Simulation summary

formula & symmetry & case & theory & remark & result \\
\hline
an adlayer of SiH on Ru(0001) & - & 1.02 nm² cell & RPBE//rev-vdW-DF2 & - & mean formation energy per adsorbate at 1.0 per nm², against SiH$_{4}$(g) and H$_{2}$(g) -1.22 eV; mean formation energy per adsorbate at 5.9 per nm², against SiH$_{4}$(g) and H$_{2}$(g) -1.37 eV; mean formation energy per adsorbate at 7.9 per nm², against SiH$_{4}$(g) and H$_{2}$(g) -1.33 eV; mean formation energy per adsorbate at 9.8 per nm², against SiH$_{4}$(g) and H$_{2}$(g) -1.28 eV; mean formation energy per adsorbate at 11.8 per nm², against SiH$_{4}$(g) and H$_{2}$(g) -1.16 eV; mean formation energy per adsorbate at 13.8 per nm², against SiH$_{4}$(g) and H$_{2}$(g) -0.89 eV \\
silver segregated at the Cu(111)∥Ti(0001) coincidence interface & - & areal solute density 1/0.66 nm⁻², commensurate 4:3 surface cells, θ = 30°, ε(Ti) = -0.6%, -0.6% & r2SCAN meta-GGA & not checked against measurements; an idealized interface, with no sites tried inside the Ti; the conductor would break within itself first & free-surface segregation energy of a substitutional solute in copper, segregated to the Cu fracture surface (negative if bound) -0.58 eV \\
Si dangling bond with three Si back-bonds in the near-interface region of Si(001) covered by HfO$_{2}$ & - & 0.7 Å into the Si from interface 2, the lower (001) face of Si against HfO2, Fermi level at the VBM of Si, against H2 molecules & HSE06 hybrid DFT & one site in one model; not checked against measurements & formation energy of the charge state +1 defect from the hydrogen-passivated site 1.26 eV; formation energy of the charge state 0 defect from the hydrogen-passivated site 1.16 eV; formation energy of the charge state -1 defect from the hydrogen-passivated site 1.21 eV \\
a-TiO$_{2}$ slab with 4.1 surface OH per nm² & - & acetic acid adsorbed, in-plane cell area 1.46 nm² & transition-state theory on rev-vdW-DF2//r²SCAN+rVV10 & not checked against measurements; one patch of a glass that a learned potential made & molecular desorption activation energy from the local Arrhenius slope at 250 °C 1.08 eV; log10 of the molecular desorption rate constant in s⁻¹ at 150 °C 5.2; log10 of the molecular desorption rate constant in s⁻¹ at 250 °C 7.7; log10 of the molecular desorption rate constant in s⁻¹ at 350 °C 9.3; log10 of the molecular desorption rate constant in s⁻¹ at 450 °C 10.5 \\
Ni3Si & Pm-3m & Ni on Si's site & GGA-PBEsol & it's magnetic in only some functionals & on-site magnetic moment of the Ni point defect, component along the net moment of the supercell 0.00 Bohr magnetons \\
glassy La$_{2}$Si$_{2}$O$_{7}$ & - & reaction Si-O + H2O → Si-OH + H-O of one molecule with one Si-O bond, minimum from a search over such bonds & r²SCAN+rVV10 & barely checked against measurements; a learned potential made the glass; probably about 0.2 eV too low, to judge by coupled cluster on molecules; the search is unsure in glasses with a metal; the attacked bond doesn't fully break & TS energy (relative to the isolated molecule and bare glass) 0.00 eV \\
gas-phase reaction Ru(CO)4(OH2) → Ru(CO)4 + H2O & - & - & PBE0-D3(BJ) & this method missed its lab check & bond dissociation enthalpy (BDE) at 298 K 31.2 kJ mol⁻¹; ΔS$_{rxn}$ at 298 K and 1 bar 133 J/(mol K) \\
one H atom on free-standing pristine graphene & - & - & transition-state theory on HSE06-D3(BJ) on r²SCAN+rVV10 geometries & not checked against measurements; the atom probably desorbs more easily than it passes; rough, by a factor of ten or more; no tunnelling & common logarithm of the rate per second of passage over the barrier through the sheet, from where it lands, at 25 °C -57.9; common logarithm of the rate per second of passage over the barrier through the sheet, from where it lands, at 400 °C -18.2 \\
amorphous SiO$_{2}$ surface with OH at an areal density of 4.1 nm⁻² & - & O atom (in C2H4O; bonded to C, and to Si of the surface; accepting an H bond from O) of reacted MeCHO (inserted into a surface Si-O bond), adsorbed at an areal density of 0.69/nm² & r²SCAN ΔSCF on r²SCAN+rVV10 geometries & not checked against measurements; one small patch, and a learned potential made the glass; the surface is metastable, as it has a lower form; other products may be lower & core-level O 1s binding-energy shift (relative to O bonded to C in gaseous MeCHO) -0.08 eV; initial-state part of the O 1s shift (relative to O bonded to C in gaseous MeCHO) 1.14 eV; final-state (screening) part of the O 1s shift (relative to O bonded to C in gaseous MeCHO) -1.22 eV \\
Pca2_1 ZrO$_{2}$ (100) slab in vacuum (6 cation layers) & - & polar axis along c, 2 NH$_{3}$ adsorbed on each surface per 26 Å² cell & r²SCAN+rVV10 & not checked against measurements & interlayer spacing between cation layers 1 and 2 (numbered from the surface, averaged over both faces) 2.710 Å; interlayer spacing between cation layers 2 and 3 (numbered from the surface, averaged over both faces) 2.662 Å; interlayer spacing between cation layers 3 and 4 (numbered from the surface, averaged over both faces) 2.652 Å \\
vacant O site near the junction of Si$_{4}$O$_{5}$N$_{2}$ with the (001) surface of Si & - & 1.9 Å into the amorphous Si4O5N2 from interface 1, total charge 0, reaction: Si-Si + H2 → Si-H + H-Si & r²SCAN + harmonic transition-state theory & one path at one site in one model; only H's modes are counted; no tunnelling; not checked against measurements & forward H/D kinetic isotope effect at 125 °C 2.2; forward H/D kinetic isotope effect at 400 °C 2.0; hydrogen/deuterium rate ratio of the back reaction at 125 °C 2.8; hydrogen/deuterium rate ratio of the back reaction at 400 °C 2.0 \\
interstitial hydrogen in amorphous indium gallium oxide (In:Ga = 1:5) & - & - & r2SCAN meta-GGA & a learned potential made the glass; not checked against measurements; some of its traps are shallow in r2SCAN, and may ionise in a larger cell & inter-site SD of the energy change on going from the hydride to a hydroxyl beside two trapped electrons at net charge -1 0.28 eV \\
near-interface H interstitial in the m-HfO$_{2}$(001)/a-SiO$_{2}$ stack & - & 5.6 Å from interface 2 on the monoclinic HfO$_{2}$ side, bound to 1 O in charge state +1 and 3 Hf in charge state -1 & HSE06 hybrid DFT & one site in one model; a metastable level; the H stays a proton, with its electrons on the stack's own atoms; this method missed its lab check & trap energy above the monoclinic HfO$_{2}$ valence band, +1/0 transition 5.37 eV; depth of the (+1/0) transition level below the m-HfO$_{2}$ conduction-band edge 0.31 eV; E(+1/0) − E$_{V}$, with E$_{V}$ of amorphous SiO$_{2}$ 5.97 eV; E$_{CBM}$(a-SiO$_{2}$) − ε(+1/0) 1.51 eV \\
CoSi$_{2}$ & Fm-3m & freestanding 0.61 nm thick membrane with (111) surface orientation, made, slab of 6 atomic layers cleaved to leave Si 0.77 Å above the underlying Co plane on each face, upper face carrying an ordered array of 8.2 Cl adatoms per nm² & r2SCAN meta-GGA & - & N(E$_{F}$) per atom of the conductor 0.230 states/(eV atom) \\
a-Al$_{2}$O$_{3}$ slab with 7.2 surface OH per nm² & - & reaction [C6H13S]* + Mo(CO)6 → [C6H13S]Mo(CO)5* + CO at a full inhibitor layer of hexanethiol (bound by HexSH + OH* → C6H13S* + H2O; 4.5 per nm²), less one molecule per cell,, in-plane cell area 1.11 nm² & r²SCAN+rVV10 & one patch of a glass that a learned potential made; the slab has a lower form & Bader net atomic charge of the reacting S at the saddle point -0.80 e; Bader net atomic charge of the reacting Mo at the saddle point 1.41 e; Bader net atomic charge of the reacting C at the saddle point 1.11 e \\
monoclinic (P21/c) Hf0.5Zr0.5O2 with La on 6.25% of the cation sites, compensating vacancies on 1.56% of the O sites and uncompensated vacancies on 3.12% of the O sites & - & stress-free, one quasi-random Hf15Zr15La2O61 cell & DFT-LDA & not checked against measurements & shortest cell edge in the pseudocubic setting 5.071 Å; median of the three pseudocubic lattice parameters 5.196 Å; longest pseudocubic lattice parameter 5.217 Å \\